{"formula": "amorphous SiO2 with 4.1 OH groups/nm²", "case": "Cl atom (in a molecule with no bond to the surface; bonded to Si; accepting an H bond from O; one of 3 alike) of intact adsorbed Si(nPr)Cl3, adsorbate coverage of 0.69 per nm²", "xc": "PBEsol ΔSCF on r2SCAN+rVV10 geometries", "remark": "its lab check passed, but had no case like this; one small patch, and a learned potential made the glass; the surface is metastable, as it has a lower form", "core-level Cl 2p3/2 binding energy (from the vacuum level of the adsorbate-free surface, calibrated to one measured line) [eV]": 205.85}